Relaxed structures from a DFT study of N on O's site near the interface of amorphous HfO2 on amorphous InGaZn4O7

They can include metastable forms and reference structures, such as a clean host or a free molecule. Learned potentials proposed many of the starting structures, and made any amorphous part.

A periodic cell (Ga22Hf80In22NO313Zn88, charge +3), relaxed in HSE06:
526
Lattice="11 11 0 -11 11 0 0 0 26.5684" pbc="T T T"
O -6.624 8.626 0.069
O 2.979 6.595 0.534
O 0.199 7.258 0.602
N 5.018 8.411 0.582
O 2.929 17.48 0.62
O -0.074 18.156 0.594
O 6.405 8.649 0.697
In 1.372 2.53 0.825
Zn 2.056 8.271 0.927
O -4.233 8.957 0.865
O -1.301 9.492 0.87
In 1.524 13.51 0.862
O 9.447 9.489 0.963
Zn 0.077 10.878 0.982
Zn -0.082 21.811 0.978
Zn -3.691 7.093 1.077
Zn -3.605 17.883 1.13
O -9.232 10.01 1.173
O -4.87 5.556 1.313
Zn -8.212 8.399 1.3
O -4.936 16.485 1.329
O 1.364 4.515 1.386
O 1.799 10.035 1.391
Zn -5.093 12.755 1.391
O 1.306 15.476 1.442
O -5.882 10.959 1.474
O 5.301 11.01 1.456
Zn 5.808 12.873 1.451
In -3.048 10.492 1.565
In 7.623 10.41 1.662
Zn 4.331 6.13 1.892
O 4.473 8.211 1.872
Zn 4.357 17.005 1.934
O -0.25 1.581 2.007
Zn 3.414 10.909 2.05
Zn -7.759 11.057 2.029
O -0.155 12.626 1.99
Zn -0.885 7.927 2.189
Zn -0.906 18.931 2.228
O -3.198 12.405 2.295
Zn -5.508 9.167 2.418
O 7.659 12.356 2.437
O -8.477 12.833 2.432
O 2.663 12.752 2.459
O -5.647 14.153 2.594
O 5.297 14.313 2.575
O -2.182 4.062 2.707
Zn -4.146 4.399 2.714
O -2.213 15.105 2.747
Ga -1.815 2.289 2.798
O -2.597 7.209 2.764
O -6.831 7.847 2.77
Ga -1.73 13.364 2.767
Zn -4.196 15.357 2.769
O -2.635 18.213 2.777
Zn 1.406 5.196 3.126
Zn 1.42 16.184 3.196
O 3.383 5.577 3.508
Zn 5.308 8.783 3.509
O -4.006 9.932 3.545
O 6.964 9.818 3.631
O 3.398 16.465 3.623
Zn 0.91 1.846 3.688
O 0.047 6.469 3.675
Zn 0.979 12.779 3.674
In -7.33 14.154 3.667
In 3.665 14.214 3.729
O 0.058 17.48 3.685
O -0.784 9.151 3.912
O -7.096 10.601 3.919
O 4.045 10.369 3.959
O -0.73 20.139 3.96
In -2.014 5.668 4.125
In -2.068 16.709 4.159
O 1.696 3.563 4.345
Zn 5.791 11.331 4.309
Zn -2.868 8.642 4.412
Zn -5.295 11.223 4.353
O 1.681 14.494 4.38
O -1.071 1.844 4.517
O 2.143 8.274 4.49
O -1.052 12.841 4.485
Ga 3.669 18.14 4.472
O -3.964 4.861 4.64
O 2.183 19.339 4.631
Zn 8.296 8.779 4.65
Zn -0.927 10.921 4.709
O -4.055 15.973 4.658
Ga 0.335 7.933 4.764
Zn 10.185 10.918 4.765
Ga 0.406 18.892 4.807
Ga 3.316 6.811 4.895
O 4.977 13.043 5.003
O 4.965 7.618 5.1
Ga 2.696 9.963 5.114
O -9.745 11.316 5.097
O 1.288 11.257 5.053
O -6.075 13.107 5.059
Ga -8.273 10.048 5.154
Zn 6.324 14.343 5.514
Zn -4.742 14.43 5.507
O -2.754 7.171 5.656
O -5.965 7.404 5.65
O -2.769 18.186 5.729
Zn 0.945 4.607 5.847
O -1.022 15.906 5.836
O -1.023 4.922 5.864
Zn 0.978 15.611 5.894
Zn -1.497 3.018 6.109
Zn -4.531 6.13 6.092
O 8.868 10.327 6.09
O -2.126 10.393 6.119
Zn -1.476 14.012 6.088
Zn -4.558 17.282 6.233
O 2.359 5.963 6.257
O 5.98 10.795 6.313
O -5.009 10.857 6.326
O 2.217 16.975 6.431
O 0.07 7.886 6.577
Ga 1.181 12.302 6.62
O 0.012 18.883 6.591
Ga 1.153 1.331 6.666
Zn -5.663 8.99 6.748
Zn 5.213 8.962 6.651
O 7.726 13.344 6.72
O -3.284 13.408 6.711
O 3.247 9.457 6.819
O -7.624 9.648 6.848
Zn -6.38 12.264 6.767
Zn 4.671 12.268 6.763
O 0.425 2.977 6.912
Ga 7.646 11.434 6.923
Ga -3.352 11.499 6.922
O 0.437 13.937 6.904
O 5.32 15.481 6.9
O -5.654 15.602 6.936
In -1.6 6.549 7.326
In -1.529 17.476 7.316
Zn -0.846 9.562 7.383
O 2.849 12.077 7.361
Zn -0.814 20.51 7.425
O -8.2 12.168 7.45
Zn 3.647 16.233 7.499
Zn 3.659 5.185 7.617
O 0.027 0.295 7.693
Zn 1.744 7.533 7.723
O 0.113 11.27 7.701
Zn 1.785 18.425 7.724
O 5.912 7.636 7.867
O -3.4 5.501 7.988
O -3.222 16.352 8.042
O -4.69 8.322 8.344
Ga 2.664 10.416 8.44
In -4.397 14.603 8.407
Ga -8.342 10.425 8.456
O -5.786 13.016 8.487
O 5.252 12.952 8.505
In 6.523 14.644 8.453
Zn 0.592 3.871 8.719
O -0.279 5.616 8.701
O -1.637 8.372 8.743
O 7.64 11.14 8.722
O -3.34 11.246 8.733
Zn 0.681 14.869 8.697
O -0.195 16.616 8.712
O 3.242 6.783 8.782
O -1.636 19.356 8.803
O 1.411 20.069 8.775
O 1.406 9.108 8.854
O 2.638 15.088 8.93
O 3.449 17.866 8.906
O 2.555 4.086 8.958
Zn -7.719 13.3 9.219
Zn 3.346 13.304 9.227
Zn 4.519 8.181 9.327
Ga 0.205 0.899 9.432
Ga 0.282 11.91 9.433
Zn -6.387 8.326 9.461
O 4.222 10.134 9.509
In -4.204 17.425 9.497
In -4.261 6.441 9.625
O -6.829 10.231 9.602
Zn 5.77 11.409 9.585
Zn -5.274 11.525 9.598
O -0.355 2.567 9.811
In -3.332 9.334 9.797
O -9.007 11.7 9.842
O 2.092 11.737 9.802
O -0.248 13.586 9.808
In 7.944 9.425 9.98
O -5.656 15.942 10.034
O 5.358 15.873 10.034
In -0.109 8.963 10.315
Ga -0.701 5.949 10.444
O 10.061 10.847 10.37
O -0.889 10.902 10.373
Zn -2.759 12.336 10.435
O -3.66 14.106 10.402
O 7.384 14.145 10.407
Ga -0.678 16.925 10.441
In 0.053 19.956 10.395
In 3.286 5.492 10.475
O 6.27 8.154 10.535
Zn 8.262 12.408 10.488
In 3.303 16.471 10.479
O -4.939 7.978 10.846
O -2.533 17.133 10.844
O -2.545 6.13 10.864
O -6.963 13.093 11.044
O 0.512 7.162 11.073
O -4.119 10.977 11.081
O 6.978 11.028 11.128
O 4.099 13.054 11.06
O 0.604 18.088 11.055
Zn 5.586 14.33 11.387
Zn -5.455 14.366 11.352
O 3.804 7.287 11.51
O -2.076 8.893 11.48
In -7.665 10.967 11.538
In 3.374 10.967 11.52
Zn -2.539 4.294 11.64
Zn -2.562 15.266 11.587
O -1.887 19.86 11.628
O -0.52 4.578 11.684
O -0.568 15.558 11.692
Zn -0.21 2.653 11.773
Zn -0.212 13.63 11.767
O -9.401 9.758 11.92
O 1.615 9.874 11.949
Zn 2.105 8.018 12.099
O 2.308 15.579 12.096
O 3.751 17.863 12.109
O 2.39 4.695 12.176
Ga 5.322 8.043 12.238
Zn -1.566 10.646 12.244
Zn 2.108 18.912 12.209
Zn 9.521 10.68 12.313
O -1.919 12.615 12.274
O 9.123 12.63 12.328
Zn -8.25 13.68 12.423
Zn 2.771 13.653 12.418
O 4.817 9.765 12.521
Zn -2.625 18.333 12.54
Zn -2.656 7.401 12.555
Ga -5.807 7.935 12.576
O -6.288 9.713 12.579
Zn -4.633 10.781 12.939
O 1.027 1.834 12.971
Zn 6.409 10.854 12.989
O 1.036 12.848 12.986
Zn 0.559 5.517 13.087
Zn 0.536 16.451 13.086
O -5.868 15.011 13.178
O 5.172 15.014 13.176
O 6.519 7.079 13.251
O -4.415 7.042 13.417
O -7.274 11.911 13.454
O 3.788 11.913 13.469
O -2.827 15.116 13.516
O -2.781 4.14 13.558
Zn 3.501 16.112 13.621
O 1.5 7.177 13.721
Zn -9.895 10.87 13.737
Zn 1.065 10.891 13.703
Zn 3.478 4.968 13.817
O -4.467 12.615 13.781
O 6.601 12.66 13.822
Ga -2.746 13.291 13.834
O 1.401 18.111 13.803
O -1.372 6.682 13.863
O -0.782 9.991 13.869
Ga 8.326 13.321 13.907
Zn -4.507 16.128 13.892
O -1.402 17.655 13.885
O -0.741 21.005 13.942
Zn -4.487 5.1 13.975
Zn -0.184 8.158 14.311
O -3.831 9.608 14.295
O 7.195 9.611 14.296
O 2.921 3.132 14.433
O 2.984 14.186 14.411
Zn -0.232 19.133 14.357
O -0.057 4.303 14.634
Zn -6.899 10.237 14.619
Zn 4.088 10.267 14.628
O -0.086 15.267 14.648
O -6.463 8.193 14.737
Hf -6.195 13.198 14.702
Hf 4.838 13.248 14.694
O 4.515 8.257 14.793
O -8.787 9.701 14.895
O 2.184 9.765 14.931
Hf 1.075 2.668 15.006
Hf 1.149 13.713 14.991
O -1.595 1.599 15.21
O -1.729 12.537 15.163
Hf -1.695 5.301 15.359
Hf 2.601 7.739 15.431
Hf -2.245 10.342 15.373
Hf 8.776 10.327 15.408
Hf -1.733 16.27 15.351
O 3.12 16.75 15.44
Hf 2.592 18.704 15.443
O 3.069 5.762 15.512
Hf -4.48 7.861 15.534
Hf 6.496 7.896 15.478
O -3.757 16.936 15.517
O -3.712 5.918 15.612
O -9.981 11.828 15.615
O 0.959 11.897 15.629
O -6.212 11.663 16.026
O 4.799 11.71 16.034
O -5.955 14.754 16.044
O 5.13 14.783 16.047
O 0.652 7.932 16.139
O -2.508 8.355 16.105
O -2.501 19.359 16.103
O -2.775 3.794 16.236
O -2.84 14.788 16.218
O 0.662 18.963 16.186
O 7.575 11.508 16.53
O -0.729 10.009 16.611
O -3.438 11.445 16.586
O -0.739 21.01 16.672
O 1.786 3.294 16.815
O 1.838 14.332 16.816
Hf -9.666 10.259 16.895
Hf 1.321 10.3 16.88
O -5.603 6.568 17.023
O 5.409 6.573 17.015
O -5.107 9.094 17.037
O 5.928 9.111 17.012
Hf 3.402 15.632 17.117
O -1.187 17.04 17.128
Hf 3.354 4.596 17.173
O -1.163 6.042 17.157
O -8.079 8.768 17.202
O 2.907 8.766 17.218
Hf -2.265 13.09 17.199
Hf 8.763 13.102 17.233
Hf -4.432 15.723 17.347
Hf -4.393 4.736 17.372
Hf -0.896 8.062 17.45
Hf -0.898 19.042 17.479
Hf -5.136 11.057 17.692
Hf 5.882 11.082 17.658
O -0.759 14.518 18.029
O -0.745 3.517 18.092
O -9.047 11.685 18.114
O 1.946 11.72 18.097
Hf -6.512 7.925 18.199
Hf 4.51 7.939 18.172
O -0.834 1.044 18.311
O -0.869 12.044 18.307
O -3.77 13.815 18.306
O 7.265 13.886 18.33
O 2.977 17.224 18.311
O 3.002 6.217 18.35
Hf 0.912 2.287 18.534
Hf 0.901 13.317 18.512
O -6.114 15.24 18.506
O 4.896 15.272 18.501
O 0.332 9.402 18.65
O -3.331 16.758 18.709
O 0.343 20.396 18.674
O -3.312 5.829 18.761
O -2.235 8.662 18.925
O 4.742 9.9 18.94
O -2.236 19.668 18.941
O -6.279 9.873 18.984
O 7.513 11.295 18.998
O -3.525 11.232 19.054
O 2.333 3.793 19.195
Hf -1.445 5.104 19.195
O -5.917 12.469 19.23
O 5.117 12.502 19.21
O 2.318 14.797 19.22
Hf -1.476 16.08 19.172
O 0.344 6.88 19.384
O 0.303 17.867 19.357
Hf -1.635 10.602 19.573
Hf 9.373 10.615 19.575
O -5.362 7.419 19.849
O 5.672 7.468 19.838
Hf 1.886 5.686 20.073
Hf -6.812 14.196 20.094
Hf 4.188 14.238 20.081
Hf 1.855 16.683 20.059
Hf -3.329 7.674 20.285
Hf 7.675 7.731 20.335
Hf -3.803 12.958 20.301
Hf 7.206 12.998 20.289
O -2.36 3.648 20.404
Hf 1.073 8.752 20.375
O -2.357 14.598 20.357
Hf 1.046 19.747 20.398
O 0.632 1.988 20.542
Hf 4.348 10.977 20.525
O 0.614 12.99 20.522
O 2.778 7.568 20.631
O 2.4 10.303 20.571
Hf -6.654 10.95 20.581
O 2.752 18.561 20.624
O -0.045 4.677 20.742
O -8.611 10.272 20.654
O -0.079 15.665 20.725
O 8.973 12.133 20.838
O -1.983 6.409 20.919
O -2.028 12.096 20.867
O -2.043 17.385 20.919
O -0.112 10.322 21.065
O -5.106 14.387 21.107
O 5.898 14.407 21.115
O -0.141 21.328 21.08
O 3.569 4.968 21.192
O -7.678 12.641 21.209
O 3.326 12.669 21.154
O 3.568 15.998 21.188
O -2.615 9.495 21.317
O 8.336 9.527 21.308
O -4.847 11.502 21.44
O 6.168 11.513 21.413
Hf -0.993 2.728 21.571
Hf -1.011 13.715 21.566
Hf -6.304 7.383 21.679
Hf 4.695 7.401 21.656
Hf 1.588 11.717 21.822
O -6.272 9.425 21.914
O 4.722 9.463 21.866
Hf -9.437 11.696 21.875
O -0.018 7.973 22.126
O -0.099 18.972 22.102
O -4.262 7.965 22.161
O 6.699 8.013 22.216
O 1.425 5.96 22.345
O 1.382 16.942 22.308
Hf -0.738 5.879 22.415
Hf -0.773 16.865 22.418
O 5.749 5.883 22.608
O -5.258 5.892 22.672
Hf -4.375 10.023 22.702
Hf 6.573 10.074 22.691
O -3.148 13.533 22.672
O 7.853 13.521 22.7
Hf -1.091 9.866 22.858
Hf -1.098 20.876 22.902
O -0.197 1.153 22.952
O 1.747 3.251 22.966
O 1.641 9.72 23.027
O -0.132 12.133 22.974
O 1.741 14.253 22.982
Hf -4.474 15.055 22.96
Hf 6.553 15.077 22.954
Hf 2.975 4.668 23.125
O -9.513 9.729 23.101
Hf 2.938 15.699 23.123
O -0.688 3.939 23.195
O -0.711 14.929 23.19
O 3.592 7.342 23.347
O -2.697 5.505 23.41
O -2.73 16.492 23.429
O 3.539 18.283 23.358
Hf 1.575 7.718 23.507
Hf 1.501 18.699 23.49
O -2.699 10.874 23.576
O 8.264 10.896 23.554
O -6.38 14.466 23.622
O 4.623 14.507 23.627
O 2.452 11.98 23.747
O -2.128 8.279 23.848
O -8.719 11.977 23.845
O -2.252 19.329 23.869
Hf -3.867 7.074 24.101
Hf -3.886 18.045 24.081
O 5.716 11.549 24.227
O -5.279 11.588 24.232
Hf 0.532 2.467 24.471
O -4.901 8.89 24.486
Hf 0.5 13.519 24.495
O -0.078 17.745 24.509
O 0.053 6.738 24.593
O 5.728 8.734 24.618
Hf -3.257 12.507 24.64
Hf 7.775 12.522 24.64
O 2.57 5.75 24.825
O -0.147 9.639 24.775
Hf -6.985 12.876 24.839
Hf 4.028 12.949 24.829
O 2.422 16.685 24.842
Zn -1.867 4.17 24.871
Zn -1.894 15.156 24.89
O -0.302 20.711 24.866
Hf 1.841 10.5 24.971
O -3.839 14.562 24.96
O 7.181 14.597 24.952
O -1.473 2.124 25.12
Hf -9.213 10.419 25.129
O -1.478 13.118 25.106
O 5.61 6.008 25.204
O -5.384 6.147 25.264
O 2.356 8.524 25.346
O 2.111 19.383 25.301
Hf -7.1 7.149 25.443
Hf 4.104 7.242 25.403
O 2.371 2.943 25.589
O 2.4 13.925 25.591
O -0.022 4.125 25.724
Hf -1.139 8.108 25.668
O -7.347 11.031 25.745
O -0.042 15.146 25.727
Hf -1.207 19.1 25.691
O 3.649 11.072 25.83
O -2.742 6.931 25.932
O -2.834 17.934 25.926
Hf -5.444 10.193 26.014
Hf 5.538 10.316 26
O 0.803 11.946 26.007
O 0.739 0.937 26.064
Zn 5.924 15.423 26.243
Hf 1.147 5.63 26.279
O 7.326 11.268 26.279
O -3.732 11.399 26.318
O 5.144 13.604 26.339
Zn -5.135 15.333 26.267
O -5.931 13.56 26.369
Hf 1.056 16.678 26.392
